| Formula | Space group | System | Functional | Remark | Result |
|---|---|---|---|---|---|
| (221)-oriented orthorhombic W5Pt3 surface | Cmmm, No. 65 | - | RPBE | on (221), next to W | ΔE‡(N2* dissociation, RPBE) 0.54 eV |
| monoclinic Sc4SeS4 | C2/m, No. 12 | - | r2SCAN+rVV10 | - | crystallographic density Dx 3.56 g/cc; E_hull (compound itself excluded from the hull) 45 meV/atom; atomisation energy per atom 5.69 eV/atom; electronic DOS g(EF) 0.42 per eV per atom |
| (010)-oriented orthorhombic Cu2GeTe2S surface | Imm2, No. 44 | - | r2SCAN meta-GGA | - | E_vac − EF 4.9 eV |
| rhombohedral Mn4Co11Ge5 | R-3m, No. 166 | - | r2SCAN meta-GGA | - | net magnetic moment μ 1.3 Bohr magnetons per atom |
| orthorhombic CrOF | Pmmn, No. 59 | - | r2SCAN+rVV10 | - | shear modulus of elasticity 62 GPa; Young's modulus E 148 GPa |
| (111)-oriented triclinic Zn3Bi4Sb2 surface | P-1, No. 2 | - | DFT (PBEsol) | - | surface energy per unit area 0.4 J/m2 |
| monoclinic NaAlTi3O8 | Cm, No. 8 | - | r2SCAN meta-GGA | - | calculated bandgap 3.1 eV |
| orthorhombic Pd4GeAs | Pnma, No. 62 | - | r2SCAN meta-GGA | - | shear modulus of elasticity 38 GPa; Young's modulus E 106 GPa |
| tetragonal Cu3Au4Al | I4/mmm, No. 139 | - | r2SCAN meta-GGA | - | E_form -0.2 eV/atom |
| Ge2Te2Se | Cmc21 | (150) surface | r2SCAN+rVV10 | - | E_vac − EF 5.1 eV |
| (001)-oriented tetragonal ScMn2Al5 surface | I4/mmm, No. 139 | - | r2SCAN meta-GGA | - | surface energy per unit area 1.5 J/m2 |
| PrIn2Bi | P4/mmm | (111) surface | RPBE | - | DFT (RPBE) adsorption energy for H* 0.22 eV; E_ads of OH (RPBE) -0.65 eV; H adsorption energy minus OH adsorption energy (RPBE) 0.88 eV |